* orthorhombic CuIr₃La₄ [Pmm2, No. 25], neutral vacant Ir site (site 3 of 3), 32-atom cell, from the pure elements: r2SCAN+D3(BJ)-ATM (remark: doubtful: it includes the strain energy of another functional's geometry) formation energy E_f 1.5 eV
* orthorhombic Cd₂Mg₂S₃Se [Cmmm, No. 65], neutral interstitial H atom, 32-atom cell: HLE16 calculated largest Eg near the Fermi energy 1.111 eV, calculated energy of the lowest unoccupied state relative to the highest occupied state 0.000 eV
* lonsdaleite silicon, Cd on a lattice site, 1 in 48: r²SCAN lattice parameter a 3.839 Å, lattice constant c 6.379 Å, doped-site bond distance d_avg, averaged over the 4 nearest neighbours 2.527 Å, per-atom volume change ΔV/V0 0.973 %
* (010) monoclinic Ca₆SeTe₅ surface [C2/m, No. 12], 13.2 Å film: r²SCAN ionization potential 4.6 eV